Calculated properties

Task: estimate the r2SCAN result for rhombohedral AgBa₂Mg₁₆ (R3m).
Answer: PDOS(E_F) of barium 5d orbitals per eV per atom of Ba 1.33 and PDOS(E_F) of silver 4d orbitals per eV per atom of Ag 0.027

Q: What does r2SCAN give for cubic Au₃Bi₄O₁₂ (Im3̄)?
A: The PDOS(E_F) of bismuth 6s orbitals per eV per atom of Bi is 0.13, the PDOS(E_F) of bismuth 6p orbitals per eV per atom of Bi is 0.034, the PDOS(E_F) of gold 5d orbitals per eV per atom of Au is 0.10 and the PDOS(E_F) of oxygen 2p orbitals per eV per atom of O is 0.14.

Q: What does r2SCAN give for tetragonal Ni₂PtZn (I4̄m2)?
A: The PDOS(E_F) of nickel 3d orbitals per eV per atom of Ni is 0.93, the PDOS(E_F) of platinum 5d orbitals per eV per atom of Pt is 0.36 and the PDOS(E_F) of zinc 3d orbitals per eV per atom of Zn is 0.012.

Task: estimate the r2SCAN result for tetragonal AlCo₅Sc₄ (P4/mmm).
Answer: PDOS(E_F) of scandium 3d orbitals per eV per atom of Sc 0.22, PDOS(E_F) of cobalt 3d orbitals per eV per atom of Co 0.19 and PDOS(E_F) of aluminum 3p orbitals per eV per atom of Al 0.18

Task: estimate the r2SCAN result for hexagonal Ga₃La₁₀Sb₃ (P6̄2m).
Answer: PDOS(E_F) of lanthanum 5d orbitals per eV per atom of La 0.96, PDOS(E_F) of lanthanum 4f orbitals per eV per atom of La 0.087, PDOS(E_F) of gallium 4s orbitals per eV per atom of Ga 0.014, PDOS(E_F) of gallium 4p orbitals per eV per atom of Ga 0.66, PDOS(E_F) of antimony 5s orbitals per eV per atom of Sb 0.014 and PDOS(E_F) of antimony 5p orbitals per eV per atom of Sb 0.10

Q: What does r2SCAN give for hexagonal Al₃PtY₂ (P6₃/mmc)?
A: The PDOS(E_F) of yttrium 4d orbitals per eV per atom of Y is 1.35, the PDOS(E_F) of platinum 5d orbitals per eV per atom of Pt is 0.43 and the PDOS(E_F) of aluminum 3p orbitals per eV per atom of Al is 0.26.

Task: estimate the r2SCAN result for cubic Ba₆In₂N (Fm3̄m).
Answer: PDOS(E_F) of barium 5d orbitals per eV per atom of Ba 0.49, PDOS(E_F) of indium 5s orbitals per eV per atom of In 0.019, PDOS(E_F) of indium 5p orbitals per eV per atom of In 1.20 and PDOS(E_F) of nitrogen 2p orbitals per eV per atom of N 0.055

Task: estimate the r2SCAN result for ScNb5Ru6 (P2/m).
Answer: PDOS(E_F) of scandium 3d orbitals per eV per atom of Sc 0.17, PDOS(E_F) of niobium 4d orbitals per eV per atom of Nb 0.95 and PDOS(E_F) of ruthenium 4d orbitals per eV per atom of Ru 0.63